DFT results

With LAK on r2SCAN geometries, we obtain for an O atom (bonded to 3 Ga; 1.61 Å from the defect) at an O vacancy holding two H (charge +2; as one H on metal and a hydroxyl; the missing O was bonded to 3 Ga; nearest metals Ga at 1.8 Å, Ga at 1.9 Å, Ga at 2.2 Å, Ga at 2.8 Å and Ga at 2.9 Å) in amorphous Ga$_2$O$_3$ (remark: such values missed their lab check; a learned potential made the glass) a quadrupole coupling C_Q of ¹⁷O of -4.20 MHz.
With HSE06 on r2SCAN geometries, we obtain for an O atom (bonded to 1 In, 1 Ga and 1 Zn; 3.94 Å from the defect) at an O vacancy (charge 0; the missing O was bonded to 3 In and 1 Ga; nearest metals In at 2.2 Å, Ga at 2.2 Å, In at 2.4 Å, In at 2.8 Å and In at 3.0 Å) in reduced-density amorphous InGaZnO$_4$ (ρ = 5.53 g cm⁻³) (remark: such values missed their lab check; a learned potential made the glass) a quadrupole coupling C_Q of ¹⁷O of 5.06 MHz.
Calculations on an O atom (bonded to 1 In and 2 Ga; 2.71 Å from the defect) at an O vacancy holding one H (charge -1; as H on metal; the missing O was bonded to 3 In and 1 Ga; nearest metals Ga at 2.3 Å, In at 2.3 Å, In at 2.4 Å, In at 2.5 Å and Zn at 3.1 Å) in amorphous In-Ga-Zn oxide (In:Ga:Zn = 1:2:1) with HSE06 on r2SCAN geometries (remark: such values missed their lab check; a learned potential made the glass; it may ionize in a larger cell; metals trap two of the electrons, and in HSE06 such forms are almost never as stable as charge +1; includes a lasting rearrangement of the glass) yield a quadrupole coupling C_Q of ¹⁷O of 6.08 MHz.
Calculations on an O atom (bonded to 1 In, 1 Ga and 2 Zn; 3.55 Å from the defect) at interstitial H (charge +1; as a hydroxyl; nearest metals Ga at 2.4 Å, In at 2.6 Å, In at 2.6 Å, Zn at 2.7 Å and Zn at 2.9 Å) in non-crystalline In–Ga–Zn oxide with [In]:[Ga]:[Zn] = 1:3:6 with r2SCAN (remark: such values missed their lab check; a learned potential made the glass) yield a quadrupole coupling C_Q of ¹⁷O of -2.55 MHz and a field-gradient asymmetry η of 0.29.
With HSE06 on r2SCAN geometries, we obtain for an O atom (bonded to 3 In and 1 Ga; 3.80 Å from the defect) at interstitial H (charge -1; as a hydroxyl; nearest metals Ga at 2.3 Å, Zn at 2.5 Å, Ga at 2.6 Å, In at 2.8 Å and In at 2.8 Å) in non-crystalline In–Ga–Zn oxide with [In]:[Ga]:[Zn] = 3:2:1 (remark: such values missed their lab check; a learned potential made the glass; metals trap two of the electrons, and in HSE06 such forms are almost never as stable as charge +1; includes a lasting rearrangement of the glass) a quadrupole coupling C_Q of ¹⁷O of 2.34 MHz.
With LAK on r2SCAN geometries, we obtain for an O atom (bonded to 1 In and 3 Zn; 3.05 Å from the defect) at an O vacancy holding one H (charge +1; as H on metal; the missing O was bonded to 1 In and 3 Zn; nearest metals Zn at 1.6 Å, Zn at 2.3 Å, In at 2.3 Å, Zn at 2.9 Å and Zn at 3.6 Å) in amorphous In-Zn oxide (In:Zn = 1:2) (remark: such values missed their lab check; a learned potential made the glass; includes a lasting rearrangement of the glass) a quadrupole coupling C_Q of ¹⁷O of -2.15 MHz.
With HSE06 on r2SCAN geometries, we obtain for an O atom (neighbours Zn at 1.89 Å (which has 4 O), Zn at 1.96 Å (4 O), In at 2.05 Å (4 O), In at 2.62 Å (6 O); 1.84 Å from the defect) at an O vacancy (charge +2; the missing O was bonded to 2 In, 1 Ga and 1 Zn; nearest metals Zn at 2.0 Å, In at 2.2 Å, Ga at 2.3 Å, In at 2.6 Å and Zn at 3.1 Å) in non-crystalline In–Ga–Zn oxide with [In]:[Ga]:[Zn] = 4:2:3 (remark: such values missed their lab check; a learned potential made the glass) a quadrupole coupling C_Q of ¹⁷O of 3.25 MHz and a field-gradient asymmetry η of 0.69.
With LAK on r2SCAN geometries, we obtain for an O atom (bonded to 3 In and 1 Ga; 2.68 Å from the defect) at interstitial H (charge -1; as H on metal; nearest metals In at 1.8 Å, In at 2.0 Å, Ga at 3.2 Å, In at 3.3 Å and Zn at 3.5 Å) in amorphous In-Ga-Zn oxide (In:Ga:Zn = 10:1:1) (remark: such values missed their lab check; a learned potential made the glass; usually not the lowest form at this charge) a quadrupole coupling C_Q of ¹⁷O of 2.84 MHz.